We ran LAK on r²SCAN geometries on a Ga atom (bonded to 4 O; 2.38 Å from the defect) at interstitial H (charge +1; as a hydroxyl; nearest metals Ga at 2.4 Å, Zn at 2.4 Å, Zn at 2.6 Å, Zn at 2.9 Å and Zn at 3.2 Å) in melt-quenched amorphous InGaZnO$_{4}$ (quench rate 270 K/ps) (remark: such values missed their lab check; a learned potential made the glass) and found that its C_Q(⁷¹Ga) is 33.9 MHz.